compound	symmetry	case	functional	remark	result
B2 CoGa	Pm-3m	As substituting for Co, 1 in 16	DFT (PBEsol)	-	substitution energy 2.98 eV
Al₉Mn₃Si	P6₃/mmc, hexagonal	gallium-on-aluminum substitution (13-fold site), 1-in-18 replacement	r2SCAN meta-GGA	doubtful: the moment doesn't fit the electron count, so bands are partly filled on this k-mesh	net spin moment of the cell 10.44 μB; largest spin moment on one atom 2.018 μB
Pb₃Se₂Te	P2/m, monoclinic	-	DFT-LDA	-	computed gap between filled and empty levels 0.101 eV
K2Sr2STe2	Immm	-	PET-MAD-S 1.6 (machine-learned potential)	-	bulk modulus 24 GPa
InGaAl4Sb6	Pm	neutral Ga-on-Sb antisite (site 4 of 6), 48-atom cell, from the pure elements	DFT-LDA	doubtful: it includes the strain energy of another functional's geometry	formation energy 1.83 eV
Sn₃InAu₂	P6̄m2, hexagonal	aluminum-on-tin substitution (site 4 of 4), 1-in-18 replacement	HSE06 hybrid DFT	doubtful: it includes the strain energy of another functional's geometry	substitution energy -0.08 eV
ordered InTe₀.₃₇₅Se₀.₅S₀.₁₂₅	P3m1, trigonal	neutral indium monovacancy (site 3 of 8), 48-atom cell, μ_i = μ_i(pure element)	HSE06+D3(BJ)	doubtful: it includes the strain energy of another functional's geometry	formation energy 3.47 eV
Fe5Ag2Pt2Ni	Pmm2	-	HISS	doubtful: it includes the strain energy of another functional's geometry	energy of mixing from Fe5Pt4Ni and Fe5Ag4Ni in the Pmmm structure -28.83 meV/atom
Rh₂Mo	Pnma, orthorhombic	(100) surface, d_slab = 4.7 Å	HSE06 hybrid DFT	-	work function 4.71 eV
Zr2AuAg	P4/mmm	(110) surface, 6.5 Å film	DFT (PBEsol)	-	work function 3.86 eV
ordered Cs₀.₂₅Rb₀.₂₅K₀.₅Cl	P2/m, monoclinic	neutral rubidium monovacancy, simulation box of 32 atoms	DD-RSH-CAM	-	net spin moment of the cell 1 μB; largest spin moment on one atom 0.248 μB
stannite-type copper cadmium tin selenide	-	sulfur-on-selenium substitution, 1-in-16 replacement	HSE06 hybrid DFT	doubtful: it includes the strain energy of another functional's geometry	substitution energy 0.00 eV